HfSSe, freestanding sheet, in-plane ε_xx = ε_yy = +1.5% | LDA | effective mass of electrons: 0.37 m₀
monoclinic AgInW₂O₈ (silver indium tungstate) (P2) | PBEsol | ρ: 8.043 g cm⁻³ | mean NN distance: 1.914 Å | cell length a: 4.968 Å | b: 5.876 Å | cell length c: 5.082 Å | angle between the a and c axes of the conventional cell: 91.13 degrees
wurtzite aluminum nitride, (112̄0)-plane biaxial strain: -3% | PBE+D3(BJ) | E(ε) − E(0): 21.90 meV atom⁻¹ | average of the two in-plane principal stresses (tension taken as positive): -11.07 GPa
infinite-layer CaCoO₂ (P4/mmm), -1.6% axial strain in the [100] direction | BLYP+U | DOS at E_F: 0.290 states/eV per atom | mean Fermi speed: 4.097 10⁵ m/s | spin polarization near the Fermi level: -64.83 % | largest local magnetic moment (spin contribution): 2.378 μB